Simulation summary

N₃Nb₂Zr (Immm), +2% biaxial strain in the (001) plane by r²SCAN → D(E) averaged from about 0.2 eV below to about 0.2 eV above EF 0.366 states/eV per atom, E_strained − E_unstrained 13.63 meV/atom, direction-averaged in-plane stress σip (positive for tension) 9.544 GPa
beta-FeB (Pnma), no spin by revPBE → D(E) averaged from about 0.2 eV below to about 0.2 eV above EF 1.394 states/eV per atom, ΔE relative to the FM-initialized calculation 170.3 meV per Fe atom
cubic perovskite BaMoO3 (Pm-3m) by LDA → D(E) averaged from about 0.2 eV below to about 0.2 eV above EF 0.368 states/eV per atom
Ag (Fm3̄m), at 9 GPa by GGA-PBEsol → D(E) averaged from about 0.2 eV below to about 0.2 eV above EF 0.251 states/eV per atom, mean carrier speed at the Fermi energy 14.52 10⁵ m/s, melting point 1712 K [experiment: Ag (fcc, Fm-3m) at ambient pressure: melting point 1235.1 K]